- Ge2P2S6 (P21/c): DFT-HSE06 computed E_gap 2.66 eV
- Co2AlSi (Fm-3m): DFT-r2SCAN ρ 6.65 g/cm3, energy relative to competing phases -3 meV/atom, atomisation energy per atom 4.95 eV per atom, N(E_F) 0.25 per eV per atom
- Na2Lu5Au3O10 (R-3m): DFT-r2SCAN V/N 14.5 Å³ per atom
- Sr2CrCl6 (P-1): r2SCAN+rVV10 magnetic moment 0.00 Bohr magnetons per atom
- NiAuF4 (P-1): r2SCAN+U magnetic moment 0.17 Bohr magnetons per atom
- RuNF2 (C2221): DFT-r2SCAN computed E_gap 0.33 eV
- Y4Co5 (Amm2): DFT-PBE largest atomic magnetic moment 1.57 Bohr magnetons, μ_0M 0.25 T, spin polarization ratio at the Fermi energy (absolute value) 32 %, FM stabilisation energy against the most favourable competing order 71 meV per magnetic atom
- Ti3CdC2 MAX phase: DFT-r2SCAN magnetic moment 0.00 Bohr magnetons per atom